* Br₆EuRb₄ [R-3c, No. 167]: r²SCAN+rVV10 electron DOS mass m_de 0.25 m0, N_c at 300 K 3e+18 cm⁻³, gap to the next-higher conduction band in the same spin channel 0.78 eV, exchange splitting between the conduction band minima of the two spin channels 0.06 eV, hole DOS effective mass 41 m0, N_v at 300 K 6.7e+21 cm⁻³
* PS₄Sb [P-1, No. 2]: r²SCAN+rVV10 electron DOS mass m_de 2.8 m0, N_c at 300 K 1.2e+20 cm⁻³, energy of the next conduction band above the lowest one 0.00 eV, m_h* 3.8 m0, hole DOS effective mass 3.5 m0, N_v at 300 K 1.6e+20 cm⁻³
* Nb4Pt5Ge5 [I-4]: r²SCAN electron DOS mass m_de 0.95 m0, N_c at 300 K 2.3e+19 cm⁻³, energy of the next conduction band above the lowest one 0.35 eV, m_h* 2.0 m0, hole DOS effective mass 4.4 m0, N_v at 300 K 2.3e+20 cm⁻³
* ordered CdTe₀.₅Se₀.₅ [R3m, No. 160]: r²SCAN+rVV10 electron DOS mass m_de 0.093 m0, N_c at 300 K 7.1e+17 cm⁻³, energy of the next conduction band above the lowest one 1.85 eV, m_h* 0.56 m0, hole DOS effective mass 1.3 m0, N_v at 300 K 3.7e+19 cm⁻³
* cotunnite-type CaH₂: r²SCAN electron DOS mass m_de 2.0 m0, N_c at 300 K 7e+19 cm⁻³, energy of the next conduction band above the lowest one 0.00 eV, m_h* 1.8 m0, hole DOS effective mass 3.3 m0, N_v at 300 K 1.5e+20 cm⁻³
* NaHBrCl [Cm]: r²SCAN+rVV10 electron DOS mass m_de 0.39 m0, N_c at 300 K 6.2e+18 cm⁻³, energy of the next conduction band above the lowest one 1.48 eV, m_h* 2.7 m0, hole DOS effective mass 3.4 m0, N_v at 300 K 1.6e+20 cm⁻³
* C₁₁H₁₆O₃ [C222₁, No. 20]: r²SCAN+rVV10 electron DOS mass m_de 13 m0, N_c at 300 K 1.2e+21 cm⁻³, energy of the next conduction band above the lowest one 0.00 eV, m_h* 8.0 m0, hole DOS effective mass 10 m0, N_v at 300 K 7.9e+20 cm⁻³
* CeMnO₈P₂ [P-3m1, No. 164]: r²SCAN+U electron DOS mass m_de 15 m0, N_c at 300 K 1.4e+21 cm⁻³, gap to the next-higher conduction band in the same spin channel 0.00 eV, exchange splitting between the conduction band minima of the two spin channels 0.18 eV, m_h* 3.9 m0, hole DOS effective mass 5.9 m0
* Br₈Co₂Cs₃K [P-3m1, No. 164]: r²SCAN+U+rVV10 electron DOS mass m_de 8.6 m0, N_c at 300 K 6.3e+20 cm⁻³, gap to the next-higher conduction band in the same spin channel 0.00 eV, m_h* 35 m0, hole DOS effective mass 19 m0, N_v at 300 K 2e+21 cm⁻³
* B₅H₂KO₉ [P2₁/c, No. 14]: r²SCAN electron DOS mass m_de 0.59 m0, N_c at 300 K 1.1e+19 cm⁻³, energy of the next conduction band above the lowest one 0.87 eV, m_h* 7.6 m0, hole DOS effective mass 7.2 m0, N_v at 300 K 4.9e+20 cm⁻³
* GaLi₃O₅Si [Pna2₁, No. 33]: r²SCAN electron DOS mass m_de 0.58 m0, N_c at 300 K 1.1e+19 cm⁻³, energy of the next conduction band above the lowest one 0.21 eV, m_h* 8.6 m0, hole DOS effective mass 16 m0, N_v at 300 K 1.5e+21 cm⁻³
* CaLa2VO6 [R-3]: r²SCAN+U electron DOS mass m_de 8.3 m0, N_c at 300 K 6e+20 cm⁻³, gap to the next-higher conduction band in the same spin channel 0.00 eV, exchange splitting between the conduction band minima of the two spin channels 0.67 eV, m_h* 21 m0, hole DOS effective mass 19 m0
* BrCo₂H₃O₃ [C2/m, No. 12]: r²SCAN+U electron DOS mass m_de 25 m0, N_c at 300 K 3.1e+21 cm⁻³, gap to the next-higher conduction band in the same spin channel 0.01 eV, exchange splitting between the conduction band minima of the two spin channels 0.01 eV, m_h* 2.4 m0, hole DOS effective mass 1.5 m0
* BrCl₂DyNTb [C2/m, No. 12]: r²SCAN+rVV10 electron DOS mass m_de 1.2 m0, N_c at 300 K 3.1e+19 cm⁻³, energy of the next conduction band above the lowest one 1.49 eV, m_h* 2.5 m0, hole DOS effective mass 7.8 m0, N_v at 300 K 5.5e+20 cm⁻³
* AgBa₂F₈ [Immm, No. 71]: r²SCAN electron DOS mass m_de 11 m0, N_c at 300 K 8.9e+20 cm⁻³, gap to the next-higher conduction band in the same spin channel 0.58 eV, m_h* 12 m0, hole DOS effective mass 21 m0, N_v at 300 K 2.4e+21 cm⁻³
* Sr(AsF6)2 [I-42d]: r²SCAN electron DOS mass m_de 1.1 m0, N_c at 300 K 3e+19 cm⁻³, energy of the next conduction band above the lowest one 0.50 eV, energy offset between the first and second valence bands 0.00 eV
* Li2CoSi2O6 [Fdd2]: r²SCAN+U electron DOS mass m_de 12 m0, N_c at 300 K 1.1e+21 cm⁻³, gap to the next-higher conduction band in the same spin channel 0.00 eV, hole DOS effective mass 19 m0, N_v at 300 K 2e+21 cm⁻³, energy offset ΔE to the next same-spin valence band 0.00 eV
* Ba₇F₈In₂Se₆ [C2/m, No. 12]: r²SCAN electron DOS mass m_de 0.59 m0, N_c at 300 K 1.1e+19 cm⁻³, energy of the next conduction band above the lowest one 0.47 eV, m_h* 1.5 m0, hole DOS effective mass 2.5 m0, N_v at 300 K 1e+20 cm⁻³
* Rb4KReO6 [C2/m]: r²SCAN electron DOS mass m_de 1.6 m0, N_c at 300 K 5.2e+19 cm⁻³, energy of the next conduction band above the lowest one 0.17 eV, m_h* 9.3 m0, hole DOS effective mass 17 m0, N_v at 300 K 1.7e+21 cm⁻³
* As₂InKLi [C2/m, No. 12]: r²SCAN+rVV10 electron DOS mass m_de 0.22 m0, N_c at 300 K 2.6e+18 cm⁻³, energy of the next conduction band above the lowest one 0.72 eV, m_h* 0.28 m0, hole DOS effective mass 0.82 m0, N_v at 300 K 1.9e+19 cm⁻³
* Mg₂N₃Tc [P-1, No. 2]: r²SCAN electron DOS mass m_de 3.5 m0, N_c at 300 K 1.7e+20 cm⁻³, gap to the next-higher conduction band in the same spin channel 0.02 eV, m_h* 2.2 m0, hole DOS effective mass 3.2 m0, N_v at 300 K 1.4e+20 cm⁻³
* AgBiCaF₆ [P4₂nm, No. 102]: r²SCAN electron DOS mass m_de 5.7 m0, N_c at 300 K 3.4e+20 cm⁻³, energy of the next conduction band above the lowest one 0.00 eV, m_h* 12 m0, hole DOS effective mass 21 m0, N_v at 300 K 2.4e+21 cm⁻³
* Cl₆CsKU [P-31c, No. 163]: r²SCAN+U electron DOS mass m_de 20 m0, N_c at 300 K 2.3e+21 cm⁻³, gap to the next-higher conduction band in the same spin channel 0.00 eV, exchange splitting between the conduction band minima of the two spin channels 0.90 eV, hole DOS effective mass 17 m0, N_v at 300 K 1.7e+21 cm⁻³
* C₁₂H₈Cl₂N₂O₄S [P-1, No. 2]: r²SCAN+rVV10 electron DOS mass m_de 11 m0, N_c at 300 K 8.7e+20 cm⁻³, energy of the next conduction band above the lowest one 0.02 eV, m_h* 19 m0, hole DOS effective mass 12 m0, N_v at 300 K 1e+21 cm⁻³